Simulation summary

Calculations on LaSc$_5$Al$_4$ [No. 123] with DFT-PBEsol yield a N(E) within ~0.4 eV of E$_F$ of 0.673 states/eV per atom.

With HSE06+D3, we obtain for a nanosheet of ordered HfS$_{0.5}$Se$_{1.5}$ [No. 10] (thickness of 2 layers) an energy of cleavage of 0.3 J m-2.

Calculations on a neutral antimony vacancy (3-fold site) in KV$_3$Sb$_5$ [No. 191] (supercell of 27 atoms) with DFT-HSE06 yield a N(E) within ~0.4 eV of E$_F$ of 0.262 states/eV per atom.

Calculations on a (110)-oriented Ti$_4$Al$_5$ surface [No. 139] (6.1-Å-thick slab) with DFT-r2SCAN yield an average nearest-neighbor distance of 2.724 angstrom, a distance between the top and bottom atomic planes of the slab of 4.133 angstrom and a shortest nearest-neighbor distance of 2.706 angstrom.